First-principles data

Q: What does HSE06 give for half-Heusler ZrCoAs ((001)-plane biaxial strain: +2.4%)?
A: The volume is 17 Å³ per atom.

Task: estimate the MACE-MPA-0 (machine-learned potential) result for CuRh2Pt in I4/mmm.
Answer: lowest optical phonon at the zone centre (negative if imaginary) 126.0 cm⁻¹

Q: What does HSE06 give for TaW2B6 in R-3m (remark: doubtful: the cell and its end members may not have kept one structure)?
A: The energy of mixing from TaB2 and WB2 in the P6/mmm structure is -22.38 meV/atom.

Task: estimate the MGGAC result for Mg2Sc2Ir4B in I4/mmm.
Answer: calculated band gap 0.0 eV